First-principles data

Al4P3As (Pm, No. 6) by GFN1-xTB (tight binding) → cell volume per atom 21.4 Å³/atom
SbIn2P3 (P-6m2, No. 187) by PET-OMAD-S (machine-learned potential) → G_VRH 25.49 GPa, E_VRH 68.63 GPa, C11 95.34 GPa, C12 61.38 GPa, C13 50.69 GPa, C33 166.4 GPa